Computed values

Calculations on a (010)-oriented Ca3Cu2O5 surface (Immm) (7.6 Å thick) with r2SCAN yield an EA of 4.1 eV.
With TASK, we obtain for S substituting for O in LaAlB2O6 (R-3) (dopant: S, 4.17%) a calculated widest gap in the density of states around EF of 5.169 eV and a calculated E_LUMO − E_HOMO of 5.169 eV.
Calculations on a neutral O monovacancy (site 5 of 8) in Cd3Ga2GeO8 (Cm) (vs. pure elements, 28 atoms/cell) with r2SCAN yield a formation energy of 3.0 eV.
Calculations on neutral interstitial He in Ti3WAl2 (P4/mmm) (vs. pure elements, 24 atoms/cell) with SevenNet-l3i5 (machine-learned potential) yield a formation energy of 0.6 eV.
With PBEsol, we obtain for the (10-10) surface of MgGdAg (P-62m) (6.6 Å film) (remark: not the ground state; doubtful: the cell's symmetry or starting geometry may have kept it from a lower structure) a net magnetic moment μ of 2.5 Bohr magnetons per atom.
With PBEsol+SOC, we obtain for a neutral Sb monovacancy in Mg2ScSbO6 (R3) (40 atoms/cell) a net spin magnetic moment per cell of 5 Bohr magnetons, a largest atomic spin magnetic moment of 0.589 Bohr magnetons and a maximum magnitude of the site-projected orbital moment of 0.005 Bohr magnetons.
Calculations on a neutral La monovacancy in CaLa6Te8 (I4/mmm) (30 atoms/cell) with HISS (remark: doubtful) yield an average DOS within approximately ±0.4 eV of the Fermi level of 0.243 states/eV per atom.
Calculations on the (10-10) surface of MnFeSi (P-62m) (10.9 Å film) with HSE06 (remark: doubtful: it includes the strain energy of another functional's geometry) yield a γ_surf of 1.9 J/m2.
With r2SCAN, we obtain for a (110)-oriented Fr2ScInCl6 surface (Fm-3m) (7.7 Å thick) a γ_surf of 0.1 J/m2.
Calculations on a neutral Ru antisite on the Ir site in MgRuIrGe (F-43m) (32 atoms/cell) with optB88-vdW yield an average DOS within approximately ±0.4 eV of the Fermi level of 0.524 states/eV per atom.
Calculations on Zr3TiSe4 (Fdd2) with PET-MAD-S 1.6 (machine-learned potential) yield a maximum zone-centre phonon frequency ω_max of the modelled cell of 244.5 cm⁻¹.
Calculations on a neutral Y antisite on the Mg site in Mg3Y3PtSi2 (P-62m) (vs. pure elements, 27 atoms/cell) with SevenNet-l3i5 (machine-learned potential) yield a formation energy of 0.3 eV.
With r2SCAN, we obtain for Zr3TiGe2 (Fmm2) a mean atomic volume of 19 Å^3/atom.
Calculations on Mn on a lattice site in trigonal elemental selenium (P3121) (dopant: Mn, 11.1%) with LDA yield a calculated E_LUMO − E_HOMO of 0.018 eV.
With HSE06, we obtain for the (110) surface of Cs2SeCl6 (Fm-3m) (7.3 Å film) an EA of 3.4 eV.
With LDA, we obtain for Co3Ni (Pmmn) a calculated VBM–CBM gap of 0.0 eV.
With HLE17, we obtain for a thin (111)-oriented layer of NbW (approx. thickness 7 Å, Ta instead of the outermost Nb) an average DOS within approximately ±0.2 eV of the Fermi level of 1.103 states/eV per atom.
Calculations on MgPt2 (I41/amd) with HSE06 yield an average DOS within approximately ±0.4 eV of the Fermi level of 0.314 states/eV per atom.
Calculations on Sn substituting for As (site 2 of 2) in Sc8As3Se4 (C2/m) (1 out of 6) with HSE06 yield an average DOS within approximately ±0.4 eV of the Fermi level of 0.364 states/eV per atom.
Calculations on a (100)-oriented Cd4HgSSe4 surface (Imm2) (8.6 Å thick) with r2SCAN yield a VBM depth below vacuum of 6.0 eV.
Calculations on Ge2PtSe2Te2 (C2/m) with r2SCAN+rVV10 (remark: doubtful: the gap is so narrow that the bands may be inverted) yield an effective mass of electrons of 0.12 m₀.
With DD-RSH-CAM, we obtain for SrGeV2O8 (P-3) a calculated widest gap in the density of states around EF of 6.653 eV and a calculated E_LUMO − E_HOMO of 6.653 eV.
With LDA, we obtain for Si substituting for As (next to 1 Ga and 3 In) in In2Ga2BAs5 (R3m) (20% Si) an average DOS within approximately ±0.4 eV of the Fermi level of 0.164 states/eV per atom.
With PBEsol, we obtain for the (110) surface of RuIr2Co (P4/mmm) (7.5 Å film) an avg. NN distance rNN of 2.503 Å, a z_max − z_min of the slab's atomic positions of 5.550 Å and a shortest interatomic distance of 2.493 Å.